First-principles data

Compound; Space group; System; Theory; Remark; net magnetic moment μ [μB/atom]
Ru6Co6CuNi3; Fmm2; -; GGA-PBEsol; -; 0.61
MnFe2Ni2; R-3m; (0001) surface, 4.0 Å film; r²SCAN; -; 2.38
NiSeO3; Pnma, no. 62; -; HSE; not the ground state; 0.40
Co-Pt-Ni-Al compound Co2PtNi3Al6; P2/m, no. 10; (100)-oriented surface, 18.3 Å film; HSE; -; 0.24
CuTa2O6; P-1; (001) surface, 5.9 Å film; HSE12s; not the ground state; 0.11
Mg-Er compound MgEr2; I4/mmm, no. 139; (001)-oriented surface, 6.6 Å film; WC; -; 1.51
Ti6Al2C; Fm-3m; (111) surface, 14.1 Å film; LDA; -; 0.00
Co-Pt compound Co3Pt5; P4/mmm, no. 123; -; r²SCAN; -; 1.01
Fe-Pd-Cu-Ni compound FePd8CuNi; Cm, no. 8; -; r²SCAN; -; 0.62
cobalt chromium oxide CoCrO4; Cmcm, no. 63; (110)-oriented surface, 13.4 Å film; r²SCAN; doubtful: the cell isn't fully relaxed; 0.61
Pt-Ni compound Pt8Ni; I4/mmm, no. 139; (001)-oriented surface, 3.9 Å film; GGA-PBEsol; -; 0.22
Mn3Sn; P63/mmc; (10-10) surface, 4.6 Å film; HSE; -; 2.87